CsPt2Sn [R-3m]
functional: DFT (PBE)
formation energy per atom: -0.33 eV atom⁻¹

KBaAs [F-43m]
functional: r2SCAN+rVV10
formation energy per atom: -0.97 eV atom⁻¹

Rb2SnO2 [P21/c]
functional: r2SCAN+rVV10
formation energy per atom: -1.53 eV atom⁻¹

C15 CaNi2
functional: r2SCAN meta-GGA
formation energy per atom: -0.12 eV atom⁻¹

BaNb2O3N [Pmm2]
functional: r2SCAN meta-GGA
formation energy per atom: -2.37 eV atom⁻¹

LaPd5 [P6/mmm]
functional: r2SCAN meta-GGA
formation energy per atom: -0.59 eV atom⁻¹

Rb2Na5O2Cl3 [I4/mmm]
functional: r2SCAN meta-GGA
formation energy per atom: -1.73 eV atom⁻¹

Mg2RuH6 [Fm-3m]
functional: r2SCAN meta-GGA
formation energy per atom: -0.40 eV atom⁻¹

Ba2PrNbO6 [R-3]
functional: r2SCAN meta-GGA
formation energy per atom: -3.28 eV atom⁻¹

HfIr2Pt [P-3m1]
functional: r2SCAN meta-GGA
formation energy per atom: -0.97 eV atom⁻¹

spinel CdRh2O4
functional: r2SCAN meta-GGA
formation energy per atom: -1.06 eV atom⁻¹

TiNb4NiSn2 [I4/mcm]
functional: r2SCAN meta-GGA
formation energy per atom: -0.26 eV atom⁻¹